Calculated properties

According to r2SCAN+SOC, CdWS₄ (I4₁/a) has a volume of 27.1 Å³/atom.
At the HSE06 level, Cu₂HgSnSe₂Te₂ (Fmm2) shows a volume of 27.7 Å³/atom.